Computed values

## Sr₂SnS₄ (space group Ama2), neutral missing Sr atom (7-fold site), 28-atom supercell, elemental reference states
PET-OMat-S (machine-learned potential) results
E_f: 5.71 eV

## MgTa₂O₆ (space group P4₂/mnm), (100) surface plane, 7.1 Å thin film
DFT-PBEsol results
EA: 4.90 eV